When an O atom (bonded to 1 Ga and 2 Zn; 2.95 Å from the defect) at an O vacancy holding two H (charge +2; as one H on metal and a hydroxyl; the missing O was bonded to 1 Ga and 3 Zn; nearest metals Ga at 1.7 Å, Zn at 2.1 Å, Zn at 2.3 Å, Zn at 2.9 Å and Ga at 3.4 Å) in a-GaZnO (Ga:Zn = 1:2) is calculated with r2SCAN meta-GGA (remark: not checked against measurements; a learned potential made the glass; without the cell's charged background, about 0.2 eV higher per unit of positive charge; with the core hole its sign may differ), the initial-state O 1s core-level binding energy shift relative to the O average in the defect-free film is -0.03 eV and the change in the atom's initial-state O 1s binding energy on introducing the defect is 0.30 eV.
We ran r2SCAN meta-GGA on an O atom (bonded to 2 In and 1 Ga; 3.68 Å from the defect) at an O vacancy (charge 0; the missing O was bonded to 3 Ga; nearest metals Ga at 1.4 Å, Ga at 1.7 Å, Ga at 2.0 Å, Ga at 3.3 Å and Ga at 3.7 Å) in amorphous In-Ga-Zn-O (In:Ga:Zn = 1:4:1) (remark: not checked against measurements; a learned potential made the glass; includes a lasting rearrangement of the glass; with the core hole its sign may differ) and found that its initial-state O 1s core-level binding energy shift relative to the O average in the defect-free film is -0.72 eV and its change in the atom's initial-state O 1s binding energy on introducing the defect is -0.55 eV.
We ran r2SCAN meta-GGA on an O atom (bonded to 2 Ga and 1 Zn; 3.77 Å from the defect) at interstitial H (charge -1; as a hydroxyl; nearest metals Zn at 2.5 Å, In at 2.6 Å, In at 2.7 Å, In at 2.7 Å and In at 2.7 Å) in amorphous InGaZnO4 quenched at 3 K/ps (remark: not checked against measurements; a learned potential made the glass; metals trap two of the electrons, and in HSE06 such forms are almost never as stable as charge +1; includes a lasting rearrangement of the glass; without the cell's charged background, about 0.2 eV higher per unit of positive charge; with the core hole its sign may differ) and found that its initial-state O 1s core-level binding energy shift relative to the O average in the defect-free film is -0.20 eV and its change in the atom's initial-state O 1s binding energy on introducing the defect is -0.23 eV.
We ran r2SCAN meta-GGA on an O atom (bonded to 1 In, 1 Ga and 1 Zn; 3.93 Å from the defect) at an O vacancy holding two H (charge +2; as one H on metal and a hydroxyl; the missing O was bonded to 2 In, 1 Ga and 1 Zn; nearest metals Zn at 2.0 Å, In at 2.2 Å, In at 2.3 Å, Ga at 2.5 Å and In at 3.4 Å) in amorphous In-Ga-Zn-O (In:Ga:Zn = 1:2:1) (remark: not checked against measurements; a learned potential made the glass; without the cell's charged background, about 0.2 eV higher per unit of positive charge; with the core hole its sign may differ) and found that its initial-state O 1s core-level binding energy shift relative to the O average in the defect-free film is -0.50 eV and its change in the atom's initial-state O 1s binding energy on introducing the defect is -0.10 eV.